Calculations on N on S's site next to Nb on Mo's site in 2H-MoS2 in P63/mmc (2H polytype, at the measured lattice, charge 0) with r2SCAN yield a Bader charge of Mo (mean over 2 atoms 2.4 Å from the defect's centre) of 1.40 e, a Bader charge of S (one atom 2.4 Å from the defect's centre) of -0.67 e, a Bader charge of S (mean over 2 atoms 2.7 Å from the defect's centre) of -0.70 e, a Bader charge of S (mean over 2 atoms 3.2 Å from the defect's centre) of -0.70 e, a Bader charge of Mo (mean over 2 atoms 3.4 Å from the defect's centre) of 1.25 e and a Bader charge of S (mean over 2 atoms 3.4 Å from the defect's centre) of -0.64 e.